compound	symmetry	system	functional	remark	electron work function [eV]
HfMoSn₂Se₈	C2/m, No. 12	2D sheet, 2-layer	rVV10	not the ground state; doubtful: the cells may differ in a second way, such as a distortion that only some of them made, so their differences needn't come from the stated change	5.69
Hf₂TiC₂	C2/m, No. 12	(001) surface plane, 11.7 Å slab	HSE06	-	2.68